First-principles data

## Ba2Si3Zn (Fmmm)
r2SCAN results
volume: 25.8 Å³/atom

## CsNaO3Ti (Cmcm)
r2SCAN+rVV10 results
volume: 15.5 Å³/atom

## AgSc2Si2 (P4/mbm)
PBEsol results
volume: 17.3 Å³/atom

## NiP2Sm2 (P6_3/mmc)
r2SCAN results
volume: 20.3 Å³/atom